(2,4-dimethylpentadienyl)(ethylcyclopentadienyl)ruthenium adsorbed on bare W(110) (molecular adsorption, coverage 0.88 nm⁻²) was studied in rev-vdW-DF2 (remark: partly dissociated, with a bond stretched by over 18%), where its shortest adsorbate–surface Ru–W distance equals 2.73 angstrom.